Simulation summary

Q: What does DFT-r2SCAN give for Li migration by the vacancy mechanism in TiSi2 (space group Cmcm) (on Si's site, paired with a vacancy of Si, axes a < c < b) (remark: this method missed its lab check)?
A: The extrinsic diffusion activation energy (fixed vacancy concentration) is 1.12 eV.

Q: What does DFT-r2SCAN give for an ordered alloy with O on 1 of 16 Ge sites in Ge (space group Fd-3m) (neutral Ge15O cell of symmetry Imm2, in tension along [111], other stresses relaxed) (remark: the cell distorts with no load, and only one orientation of that was followed; on a k-mesh that may miss the band edges)?
A: The computed E$_{LUMO}$ − E$_{HOMO}$ at tensile strain ε = 12.5% (0 in case of carrier doping by the impurity) is 0.00 eV, the computed E$_{LUMO}$ − E$_{HOMO}$ at tensile strain ε = 15% (0 in case of carrier doping by the impurity) is 0.00 eV, the computed E$_{LUMO}$ − E$_{HOMO}$ at tensile strain ε = 17.5% (0 in case of carrier doping by the impurity) is 0.00 eV, the computed E$_{LUMO}$ − E$_{HOMO}$ at tensile strain ε = 20% (0 in case of carrier doping by the impurity) is 0.00 eV and the computed E$_{LUMO}$ − E$_{HOMO}$ at tensile strain ε = 22.5% (0 in case of carrier doping by the impurity) is 0.00 eV.

Q: What does ωB97M-V/SMD//B3LYP-D4 give for the first transition state in the aqueous cleavage of the Si-Si bond of SiH2(SiH3)-SiH3 (a cluster model of silicon) by F⁻ (2 further explicit waters, etchant at 1 mol/L, associative path; at this point: Si-F forms)?
A: The WBI of the Si–Si bond to the leaving group is 0.98, the IAO partial charge of the central Si is 0.38 e, the charge of the departing Si atom in the intrinsic atomic orbital basis is 0.37 e and the Wiberg index for the partially formed Si-F bond is 0.16.

Task: estimate the r²SCAN+rVV10 result for adsorbed pyridine on a clean NiO(100) surface (associative (non-dissociative) adsorption at 0.73 nm⁻²) (remark: no Hubbard U).
Answer: min. d(N–Ni), adsorbate N to surface Ni 2.04 Å